Calculations on the (0001) surface of corundum-type In2O3 (R-3c) (9.7 Å film) with MACE-MPA-0 (machine-learned potential) yield a surface formation energy of 1.1 J m⁻².
With AM05, we obtain for polar orthorhombic HfO2(100) (Pca2_1, orthorhombic) (7.8 Å film) (remark: doubtful: it includes the strain energy of another functional's geometry) a surface formation energy of 1.5 J m⁻².
With BLYP, we obtain for O5 Ta2(010) (Cmmm, orthorhombic) (13.0 Å film) (remark: doubtful: it includes the strain energy of another functional's geometry) a surface formation energy of 0.4 J m⁻².
Calculations on Se1 Ta2(100) (P4/nmm, tetragonal) (8.4 Å film) with rev-vdW-DF2 (remark: doubtful: it includes the strain energy of another functional's geometry) yield a surface formation energy of 2.0 J m⁻².
With PBEsol, we obtain for the (11-20) surface of Ga2AlAs3 (P3m1) (4.0 Å film) a surface formation energy of 0.6 J m⁻².
Calculations on ordered GaP0.5As0.5(100) (Pmn2_1, orthorhombic) (7.9 Å film) with MS2 (remark: doubtful: it includes the strain energy of another functional's geometry) yield a surface formation energy of 0.7 J m⁻².
With MACE-MPA-0 (machine-learned potential), we obtain for Cl3 Cs1 Sr1(110) (Cmcm, orthorhombic) (8.3 Å film) a surface formation energy of 0.3 J m⁻².
With LDA, we obtain for the (11-20) surface of InAl2BP4 (P3m1) (7.5 Å film) (remark: doubtful: it includes the strain energy of another functional's geometry) a surface formation energy of 0.6 J m⁻².
Calculations on Pd1 Pt1 Si2(100) (Pmn2_1, orthorhombic) (7.1 Å film) with PBE (remark: doubtful: it includes the strain energy of another functional's geometry) yield a surface formation energy of 1.4 J m⁻².
With MACE-MPA-0 (machine-learned potential), we obtain for Ge2 Ni1 Pd1(010) (Pmn2_1, orthorhombic) (16.7 Å film) a surface formation energy of 1.2 J m⁻².
Calculations on the (10-10) surface of KSnAs (P63mc) (10.7 Å film) with rev-vdW-DF2 yield a surface formation energy of 0.7 J m⁻².
Calculations on Al1 Si1 Y1(100) (Cmcm, orthorhombic) (8.0 Å film) with AM05 (remark: doubtful: it includes the strain energy of another functional's geometry) yield a surface formation energy of 1.5 J m⁻².
Calculations on C1 N2 Ta3(010) (Amm2, orthorhombic) (9.2 Å film) with WC (remark: doubtful: it includes the strain energy of another functional's geometry) yield a surface formation energy of 3.6 J m⁻².
With PBEsol+D3, we obtain for Cd1 Mg1 Te3 Zn1(11-20) (P3m1, trigonal) (4.5 Å film) (remark: doubtful: it includes the strain energy of another functional's geometry) a surface formation energy of 0.4 J m⁻².
With PBEsol, we obtain for tetragonal ZrO2(100) (5.4 Å film) a surface formation energy of 1.8 J m⁻². As measured, ZrO2 (tetragonal, P42/nmc) has a mean surface energy of 0.9 J/m² (powder, nanostructure, surface enthalpy, nanocrystalline, area from XRD crystallite size, oxide melt solution calorimetry).
With TPSS, we obtain for Al2 As3 Ga1(100) (I-4m2, tetragonal) (8.0 Å film) (remark: doubtful: it includes the strain energy of another functional's geometry) a surface formation energy of 0.7 J m⁻².